Calculated properties

Within r²SCAN, Na4ZnPAs (R3m) is found to have a cell volume per atom of 26 Å^3/atom.

Within GGA-PBE, AlScSi2O7 (C2) is found to have a lowest optical phonon frequency at Γ (imaginary shown as negative) of 108.3 cm-1.

Ru2Cu5Al5 (R3) was studied in GGA-PBE, where its density of states within about 0.4 eV of the Fermi energy equals 0.442 states/eV per atom.

Within PET-MAD-S 1.6 (machine-learned potential), Ti6IrAu (Pm-3) (-1.5% uniaxial strain along [001]) is found to have a ΔE vs. the undeformed cell of 1.933 meV atom⁻¹ and an applied uniaxial stress (σ > 0 for tension) of -2.539 GPa.

Within HSE06@PBE, Li2HfWO6 (C2) ([001] axis strained uniaxially by -1.6%) is found to have a calculated minimum direct band gap of 5.261 eV.

Within r²SCAN, Ca2ZrTiO6 (P4/mmm) is found to have a cell volume per atom of 13 Å^3/atom.

Within r²SCAN, ScInO3 (P63/mmc) is found to have an enthalpy of formation of -2.7 eV/atom.

Within r²SCAN, Mg3BiPAs2 (P-6m2) (remark: without LO-TO splitting) is found to have a highest phonon wavenumber at q = 0 (without LO–TO splitting) of 427 cm-1.

GaAlS3 (Cm) was studied in MACE-MPA-0 (machine-learned potential), where its lowest optical phonon frequency at Γ (imaginary shown as negative) equals 45.51 cm-1.

Within GGA-PBEsol, Fe3Cu3Sb2 (P-4m2) is found to have a cell volume per atom of 14 Å^3/atom.

Within PET-OMat-S (machine-learned potential), Ni3Ge2 (P-6m2) is found to have an enthalpy of formation of -0.3 eV/atom.

Within PBEsol+D3, ordered Cd0.5Zn0.5Te (P3m1) is found to have a bulk elastic modulus of 52 GPa.

Ni3As (P63/mmc) was studied in WC+SOC, where its density of states within about 0.2 eV of the Fermi energy equals 0.905 states/eV per atom.

ordered Ta1.5Nb1.5Ge (R32) ([0001] axis strained uniaxially by +0.75%) was studied in GGA-PBEsol, where its average strain perpendicular to the loading direction equals -0.268 %.

Fe2Co (I4/mmm) was studied in GGA-PBEsol (remark: not the ground state; doubtful), where its density of states within about 0.2 eV of the Fermi energy equals 1.758 states/eV per atom and its degree of spin polarisation around E_F equals 41.80 %.

TlAlSb2 (P-4m2) (at the lattice parameters of InAlSb2) was studied in GGA-PBEsol, where its elastic stiffness constant C44 equals 26.96 GPa, its Hill-averaged Poisson ratio equals 0.324, its longitudinal wave speed c_L in a polycrystal equals 3.507 km s⁻¹, its polycrystalline shear wave velocity equals 1.791 km s⁻¹ and its Debye temperature (elastic) equals 188.5 K.

AlPS4 (I-4) was studied in r²SCAN, where its ρ_calc equals 2.272 g/cc, its average nearest-neighbor distance equals 2.085 angstrom, its a-axis lattice constant equals 5.590 angstrom, its c equals 8.709 angstrom and its Al-site bond length averaged over the 4 nearest neighbours equals 2.270 angstrom.

Within LDA, Y3Al2 (P42/mnm) ([001] axis strained uniaxially by -1.2%) is found to have a cell volume per atom of 24 Å^3/atom.

GeSi4C5 (P3m1) was studied in PET-MAD-S 1.6 (machine-learned potential), where its lowest optical phonon frequency at Γ (imaginary shown as negative) equals 132.8 cm-1.

Within GGA-PBEsol, BaCaZr2O6 (Pm) (at the lattice parameters of BaCaTi2O6) is found to have an average nearest-neighbor distance of 2.059 angstrom and a Zr-site bond length averaged over the 6 nearest neighbours of 1.979 angstrom.

Within MACE-MPA-0 (machine-learned potential), an isolated sheet of GeSb2STe3 (uniaxial strain of -0.8% parallel to the shortest primitive vector) is found to have a ΔE vs. the undeformed cell of 0.275 meV atom⁻¹ and a uniaxial stress as force per unit width (positive for tension) of -0.507 N/m.

Within MACE-MPA-0 (machine-learned potential), ordered CoGe0.25Si0.75 (R3) ([0001] axis strained uniaxially by +0.5%) is found to have a lowest optical phonon frequency at Γ (imaginary shown as negative) of 162.7 cm-1.

ordered Si0.5Ge0.5 (P-6m2) (ε_biax = -1% in the (10-10) plane) was studied in GW (G₀W₀@PBE), where its calculated minimum direct band gap equals 0.880 eV.

Within GGA-PBEsol, In2AlN3 (P3m1) (-2% biaxial strain in the (10-10) plane) is found to have a c of 16.26 angstrom, a ρ_calc of 6.133 g/cc, an average nearest-neighbor distance of 2.010 angstrom, a smallest first-neighbour distance of nitrogen of 1.859 angstrom, a distance from N to its farthest first-shell neighbor of 2.169 angstrom and a strain perpendicular to the (10-10) plane of 1.823 %.

Within HSE06@PBE, Bi2O2Se (I4/mmm) is found to have a calculated minimum direct band gap of 2.235 eV.

Within LDA, WSnSe4 (P-6m2) is found to have a lowest optical phonon frequency at Γ (imaginary shown as negative) of 26.77 cm-1.

K2SrH2Br2 (P4/mmm) was studied in LDA, where its calculated minimum direct band gap equals 2.623 eV.

Hf2TiS6 (C2/m) was studied in rev-vdW-DF2 (remark: doubtful), where its effective mass of electrons equals 0.69 mₑ.

Li2SbNbO6 (R-3) (-1% uniaxial strain along [11-20]) was studied in GGA-PBEsol, where its cell volume per atom equals 10 Å^3/atom.

GeSb (Fm-3m) (+1% biaxial strain in the (001) plane) was studied in r²SCAN (remark: doubtful), where its DOS at E_F equals 0.478 states/eV per atom.

Within PET-OMat-S (machine-learned potential), MnCoPt3Ni3 (Pmm2) is found to have a cell volume per atom of 13 Å^3/atom.

Within r²SCAN, SrAl2TiO6 (P4/mmm) is found to have a directionally averaged hole effective mass (harmonic mean) of 0.667 mₑ.